DFT results

## Pd5CuHg3 (I4mm), pair: Cu Pd
PET-MAD, in a cluster expansion on structures that the potential relaxed and DFT didn't results
remark: or higher
onset temperature of the fully disordered phase (ML-potential cluster expansion): 4000 K

## BeAlSiO3N (P2_1/m), pair: Al Be
PET-MAD, in a cluster expansion on structures that the potential relaxed and DFT didn't results
remark: or higher
onset temperature of the fully disordered phase (ML-potential cluster expansion): 4000 K